Simulation summary

Q: What does r2SCAN+rVV10 give for the potassium zirconium telluride KZrTe$_{2}$ (#160)?
A: The largest atomic moment is 0.56 μB, the magnetisation is 0.00 T and the lead of parallel spins over the best other order is -1.3 meV per magnetic atom.

Q: What does the learned potential PET-OMATPES, at its own relaxed structure and not DFT's give for Li$_{3}$NiO$_{5}$Sb (#12)?
A: The volume in a learned potential, at its own relaxed structure is 9.42 Å³ per atom, the formation energy in a learned potential, at its own relaxed structures is -1.823 eV per atom and the energy above rivals in a learned potential, at its own relaxed structures is 67 meV per atom.